First-principles data

| formula | space group | system | method | remark | defect formation energy [eV] |
|---|---|---|---|---|---|
| PtZn2Al | P6_3/mmc | neutral Pt on the Zn site (Pt(Zn)), 32-atom supercell, elemental reference states | PBEsol | doubtful | -0.5 |
| Ta2V3Co | R-3m | neutral Co on the vanadium site (Co(V)), 24-atom supercell, elemental reference states | PBEsol | - | -0.3 |
| MoReS3Se | Cm | neutral S vacancy (site 3 of 6), 24-atom cell, from the pure elements | HSE06+D3(BJ) | doubtful: it includes the strain energy of another functional's geometry | 2.1 |
| GaAl6As7 | I-4m2 | neutral As vacancy (V(As)) (site 2 of 4), 28-atom supercell, elemental reference states | PBEsol | - | 3.6 |
| MgCdHgTe3 | P-4m2 | neutral Hg self-interstitial (Hg(i)), 24-atom supercell, elemental reference states | SG4 | - | 1.0 |
| AuCu2 | P6_3/mmc | neutral Cu vacancy (V(Cu)) (6-fold site), copper-rich, 36 atoms/cell | r²SCAN+SOC | doubtful: it includes the strain energy of another functional's geometry | 0.4 |
| Mg4Sn3 | Immm | neutral Sn vacancy (V(Sn)) (next to 9 Mg and 3 Sn), magnesium-rich, 35 atoms/cell | r2SCAN | - | 0.5 |
| InGaAs2 | R3 | neutral As self-interstitial (As(i)), 32-atom supercell, elemental reference states | PBEsol+D3(BJ) | doubtful: it includes the strain energy of another functional's geometry | 1.8 |